[DFT-r2SCAN] B4 zinc oxide, substitutional osmium on the zinc site, net spin 1 μB at charge +3 and 0 μB at charge +2 (remark: the carrier changes its orbital on the way; such barriers missed their lab check, and real ones can be far lower): Marcus capture barrier (electron capture at charge +3) = 0.03 eV, classical capture barrier from the configuration-coordinate curves (hole capture at charge +2) = 0.07 eV, Marcus capture barrier (hole capture at charge +2) = 0.06 eV
[DD-r2SCAN] α-quartz silica (space group P3_221, no. 154), fluorine–hydrogen defect pair (F_O–H_i), net spin 0 μB at charge +2 and 1 μB at charge +1, in a metastable form at charge +1 (remark: one charge is never the lowest (negative U); the pair isn't bound at some charges; the carrier changes its orbital on the way; one vibration describes it poorly; other motions may carry the capture; from an extrapolated curve; such barriers missed their lab check, and real ones can be far lower): Marcus capture barrier (hole capture at charge +1) = 1.25 eV
[DFT-r2SCAN] wurtzite GaN (space group P63mc), In on Ga's site next to Zn on Ga's site, net spin 1 μB at charge 0 and 0 μB at charge -1 (remark: such barriers missed their lab check, and real ones can be far lower): Marcus capture barrier (hole capture at charge -1) = 0.00 eV
[HISS] IGZO (InGaZnO4) (space group P2/m, no. 10), nitrogen–vacancy defect pair (N_O–V_Zn), with its cations ordered, on the O site with 2 Ga + 2 Zn neighbours at a mean 1.99 Å, net spin 1 μB at charge +2 and 2 μB at charge +1, in a metastable form at charge +2 (remark: the same atoms are lower as another defect; such barriers missed their lab check, and real ones can be far lower): Marcus capture barrier (electron capture at charge +2) = 0.01 eV, classical capture barrier from the configuration-coordinate curves (hole capture at charge +1) = 0.00 eV, Marcus capture barrier (hole capture at charge +1) = 0.01 eV